Computed values

LaLu2In3 intermetallic (P4/mmm) by r²SCAN → lowest optical phonon at the zone centre (negative if imaginary) 59.24 cm⁻¹
ZrPdAg2 intermetallic (I4/mmm) by LDA (remark: without LO-TO splitting) → top optical phonon 215 cm⁻¹
Mo2Sn2PtS10 (P-3m1) by rVV10 → density of states within about 0.4 eV of the Fermi level 0.339 states/eV per atom, spin polarisation near the Fermi level -0.83 %, shear modulus (Hill average) 27.26 GPa, Young's modulus (Hill average) 68.13 GPa, elastic constant C11 144.0 GPa, elastic constant C12 37.59 GPa
MoVN (P3m1) by r²SCAN+SOC → volume 11 Å³ per atom